Computed values

* NiScSi [Pnma], (0 0 1) surface plane, top layer Sc, then Si: r²SCAN isotropic surface stress f (tensile positive) 1.4 N/m